Computed values

compound; space group; method; volume per atom [Å^3/atom]
Nb3 O8 Zr1; Pmm2; MACE-MPA-0 (machine-learned potential); 18.6